compound  space group  case  theory  remark  result
Au  -  substitutional palladium atom (Pd_Au)  RPBE  the same calculation in PBEsol missed its lab check  isotropic elastic dipole (positive for lattice expansion) -2.3 eV
Mo  Im-3m  free-standing 1.1 nm thick (100) film, 7 atomic layers, 300 K, current along [001]  DFT (r2SCAN)  not checked against measurements; magnetic here, unlike the bulk, perhaps spuriously; functionals differ widely on its moments  conductance per unit width in the ballistic limit 12.6 G₀/nm; Sharvin conductance per unit area 0.883 ×10¹⁵ S/m²; Sharvin conductance per unit area relative to the bulk value 0.717; conductivity normalised by its bulk value at the same constant τ 0.425; relative contribution of the majority spin channel to the total ballistic conductance 57 %
a-InGaZnO4 at a low density of 4.75 g/cm³  -  Zn atom (with a share of the trapped electrons; neighbours O at 1.91, 2.00 and 2.12 Å; nearest metal In at 2.63 Å; 4.03 Å from the defect) at interstitial H (charge -1; as a hydroxyl; nearest metals Zn at 2.4 Å, In at 2.7 Å, Ga at 3.0 Å, Zn at 3.4 Å and Zn at 4.0 Å)  LAK on r²SCAN geometries  such values missed their lab check; a learned potential made the glass; metals trap two of the electrons, and in HSE06 such forms are almost never as stable as charge +1; includes a lasting rearrangement of the glass  ⁶⁷Zn quadrupole coupling C_Q (eQV_zz/h) -19.1 MHz; electric-field-gradient (EFG) asymmetry η 0.79
amorphous SiO2 surface model (OH coverage = 4.1 nm⁻²)  -  band of the symmetric C-H stretch of CH2 bonded to C and N (one mode per cell) at the reacting site after the step O-H* + O-Hf(NEtMe)3* → (O)2Hf(NEtMe)2* + HNEtMe (earlier: Hf(NEtMe)4 binds at O-H and loses NEtMe as HNEtMe), 1.5 nm² cell  DFT (PBEsol)  such values missed their lab check in r2SCAN+rVV10; one small patch, and a learned potential made the glass; the product may have lower forms  harmonic frequency 2897 cm⁻¹
β-Si3N4(0001) with 6.0 F and 6.0 NH per nm²  -  F atom (bonded to N of the surface) of reacted F2 (split into F (on N) and F (on Si)), coverage 0.67 per nm²  PBEsol ΔSCF on r²SCAN+rVV10 geometries  its lab check passed, but had no case like this; other products may be lower; less sure, as electrons probably drifted into a level that the hole pulls down  F 1s core-level binding energy (CLBE, from the surface's pre-adsorption vacuum level, aligned to one measured peak) 690.77 eV
interface-adjacent O interstitial in the Al2O3/GaN(0001) heterostructure  -  3.1 Å into the amorphous Al2O3 from interface 1, the Ga face, (0001), of GaN against Al2O3, bonded to 2 Al + 1 O at charge 0, bonded to 3 Al at charge -2  HISS  one site in one model; shallow levels aren't counted  equilibrium charge state with E_F = E_VBM of GaN 0.00 e; lowest-energy charge state with the Fermi level at the GaN CBM -2 e
GaSb  -  300 K, relaxation-time approximation  r²SCAN + Boltzmann transport (3- and 4-phonon and isotope scattering)  -  MFP below which phonons contribute 10% of the lattice thermal conductivity 35 nm; MFP below which phonons contribute 50% of the lattice thermal conductivity 570 nm; MFP below which phonons contribute 90% of the lattice thermal conductivity 3100 nm
RuAl  Pm-3m  neutral vacancy on the aluminum sublattice (V_Al), rich limits set by the pure elements or spontaneous vacancies, ignoring other compounds  optB86b-vdW on r²SCAN geometries  not checked against measurements; the vacancy wasn't relaxed in its final electronic state; the vacancy reconstructs  E_f (Ru-rich) 2.45 eV; E_f (Al-rich) 3.70 eV
hydroxylated rutile SnO2(110), with 4.7 terminal OH and 4.7 bridging OH per nm², after replacing 2.3 OH per nm² by Cl  -  1.29 nm² cell  RPBE//r²SCAN+rVV10  sensitive to the slab's thickness  vacuum level shift relative to the unmodified surface, referenced to the electrostatic potential deep in the slab 0.51 eV
Li2PtGa  F-43m  r2SCAN structure  DFT (r2SCAN)  -  resistivity–mean free path product, constant-λ approximation 8.61 ×10⁻¹⁶ Ω m²
an adlayer of atomic F on N-terminated ε-TaN(10-11)  -  1.12 nm² cell  RPBE//rev-vdW-DF2  not checked against measurements; the surface itself rearranges  average formation energy per adsorbate with respect to F2 gas, 14.3 adsorbates/nm² -3.65 eV
adlayer of SiCl on the Si-terminated (111) surface of CoSi2  -  1.12 nm² cell  rev-vdW-DF2  -  work function for an areal density of 9.9 adsorbates per nm² 5.43 eV; mean atoms-in-molecules (Bader) net charge per adsorbate at 9.9 per square nanometre 0.06 e
polar orthorhombic (Pca21) HfO2 with Gd on 6.25% of the cation sites and compensating vacancies on 1.56% of the O sites  -  (111) film at 0% biaxial strain, one quasi-random Hf30Gd2O63 cell, single domain, axis 1 the long one and 3 along the polarization as counted from fluorite  DFT (r2SCAN)  not checked against measurements  elastic constant C11 362 GPa; elastic constant C22 392 GPa; elastic constant C33 390 GPa; elastic constant C23 128 GPa; elastic constant C13 108 GPa; elastic constant C12 141 GPa
a single Co adatom on Cu(100) with Al in a quarter of its top layer  -  -  r²SCAN+rVV10  this method missed its lab check on metal adatoms; the added element's arrangement is assumed  adsorption energy relative to the free atom (negative = bound) -3.492 eV
gaseous RuMe2  -  name: dimethylruthenium  r²SCAN-D4//ωB97X-D3(BJ)  not checked against measurements; an electronic state is unsure  IE_v 7.32 eV
gas-phase reaction POF3 → PF2O + F  -  -  a collision-limit estimate on PBE0-D3(BJ) with Lindemann falloff  not checked against measurements  log10(k_max / s⁻¹) at 300 °C in 100 Pa N2, with k_max an upper bound on the rate constant -35.1